Cs$_4$TeSe$_5$ (space group Cm, monoclinic) by revPBE → average electron effective mass 0.55 m_e
YInGa$_2$Al$_2$N$_6$ (space group P1, triclinic) by rev-vdW-DF2 → average electron effective mass 0.22 m_e
Ge$_2$SnSiO$_8$ (space group Pmmm, orthorhombic) by PBEsol → average electron effective mass 0.25 m_e
scandium aluminum bismuth oxide Sc$_2$AlBiO$_6$ (space group R3, rhombohedral) by PBEsol → average electron effective mass 0.78 m_e
magnesium cadmium chloride Mg$_2$CdCl$_6$ (space group P-31m, trigonal) by PBE+D3(BJ) → average electron effective mass 0.48 m_e
PbSb$_2$Te$_4$, 2D slab by LAK → average electron effective mass 0.12 m_e
3R-tungsten disulfide (space group R3m, rhombohedral), 2D slab, 2 layers by r²SCAN+rVV10 → average electron effective mass 0.30 m_e
In$_4$AlGaP$_4$As$_2$ (space group Cm, monoclinic) by PBE → average electron effective mass 0.04 m_e
Mo$_2$SSe$_3$ (space group Cm, monoclinic) by PBE+D3(BJ) (remark: doubtful) → average electron effective mass 0.58 m_e
YAlSc$_4$In$_2$N$_8$ (space group C2/m, monoclinic) by TPSS → average electron effective mass 0.39 m_e
Sr$_2$Ca$_2$SiGe (space group Pmn2$_1$, orthorhombic) by PBE → average electron effective mass 0.19 m_e
yttrium aluminum nitride YAl$_4$N$_5$ (space group C2/m, monoclinic) by PBEsol → average electron effective mass 0.48 m_e
HfZrGe$_2$Si$_2$N$_8$ (space group Pm, monoclinic) by PBE → average electron effective mass 0.38 m_e
tin platinum sulfide SnPtS$_4$ (space group C2/m, monoclinic), 2D slab, 2 layers by r²SCAN+D3(BJ) → average electron effective mass 0.50 m_e
Cs$_3$Mg$_3$BrCl$_8$ (space group Cm, monoclinic) by PBEsol → average electron effective mass 0.39 m_e
Sn$_4$Si$_3$GeO$_{16}$ (space group Immm, orthorhombic) by r²SCAN+rVV10 → average electron effective mass 0.28 m_e
Ge$_2$SSe (space group P2$_1$/m, monoclinic), 2D slab, 1 layer by LDA → average electron effective mass 0.27 m_e
indium gallium aluminum phosphide In$_2$Ga$_2$AlP$_5$ (space group R3m, rhombohedral) by PBEsol → average electron effective mass 0.11 m_e
magnesium cadmium zinc oxide MgCd$_3$Zn$_2$O$_6$ (space group P3m1, trigonal) by PBEsol → average electron effective mass 0.16 m_e
YCl$_3$ (yttrium chloride) (space group C2/m, monoclinic), 2D slab, 1 layer by PBE+D3(BJ) → average electron effective mass 1.62 m_e
Al2Ga4P2As3Sb (space group Cm) by PBEsol → average electron effective mass 0.12 m_e
zirconium titanium tin sulfide ZrTiSn$_2$S$_8$ (space group P2, monoclinic) by GLLB-SC (remark: doubtful) → average electron effective mass 0.66 m_e
rhombohedral molybdenum disulfide, 2D slab, 5 layers by LDA (VWN) → average electron effective mass 0.70 m_e
RuAsP (space group Pmn2$_1$, orthorhombic) by LDA → average electron effective mass 0.70 m_e
tantalum niobium vanadium oxide TaNbV$_2$O$_{10}$ (space group P1, triclinic) by PBEsol → average electron effective mass 1.28 m_e
Na$_3$AgC$_2$O$_6$ (space group P-6m2, hexagonal) by r2SCAN → average electron effective mass 0.52 m_e
HfZrSiGeO8 (space group P2) by r2SCAN → average electron effective mass 0.80 m_e
Pb$_3$Cd$_3$Se$_2$STe$_3$ (space group Cm, monoclinic) by PBE (remark: doubtful: the gap is so narrow that the bands may be inverted) → average electron effective mass 0.18 m_e
Sn4Se7S (space group P1) by PBEsol → average electron effective mass 0.17 m_e
Hf$_2$SnSiO$_8$ (space group Immm, orthorhombic) by PBE → average electron effective mass 0.38 m_e
SnSi$_2$GeO$_8$ (space group P-1, triclinic) by mBJ → average electron effective mass 0.37 m_e
La2TaSbO8 (space group Cm) by r2SCAN → average electron effective mass 1.45 m_e